{"compound": "4H-silicon carbide", "system": "C-Ti pair (CSi–TiSi), 4H polytype, charge -1, spin 1/2, on the quasi-cubic site of Si and the quasi-cubic site of Si, about C1 symmetry, nucleus: Si with 4 C at 1.83 to 1.90 Å, 3.03 Å from the atom with the most spin", "method": "HSE06", "remark": "the isotropic part lacks core polarization", "²⁹Si A-tensor principal component of least magnitude [MHz]": -40.4, "intermediate-magnitude principal value of the ²⁹Si hyperfine tensor [MHz]": -41.0, "largest-magnitude principal value of the ²⁹Si hyperfine tensor [MHz]": -43.5}
{"compound": "silicon (Si)", "system": "S-H pair (S_Si–H_i), charge 0, spin 1/2, about C3v symmetry, nucleus: Si with 1 S at 2.33 Å and 3 Si at 2.34 to 2.35 Å, with the most spin, mean of 3 alike", "method": "HSE06", "remark": "the cell is far too small for this state; the isotropic part lacks core polarization", "²⁹Si A-tensor principal component of least magnitude [MHz]": -24.7, "intermediate-magnitude principal value of the ²⁹Si hyperfine tensor [MHz]": -24.8, "largest-magnitude principal value of the ²⁹Si hyperfine tensor [MHz]": -49.0}